Simulation summary

The S adatom on the (111) surface of Ni in Fm$\bar{3}$m (stepped (332) slab, no reconstruction, step type: B (close-packed, triangular microfacet), terrace width: 11.3 Å, coverage: 1 S per 7.3 Å of step, site: fcc hollow at step, Ni coordination: 2 edge + 1 terrace) was studied in PBEsol, where its S site moment, m(S) equals 0.1 Bohr magnetons.